Computed values

calcium zinc telluride (Ca$_2$ZnTe$_3$) (P6$_3$22, No. 182) / GGA-PBEsol (remark: doubtful: the cell and its end members may not have kept one structure) / ΔH$_{mix}$ relative to CaTe (P63/mmc) and ZnTe (P63/mmc) 88.03 meV/atom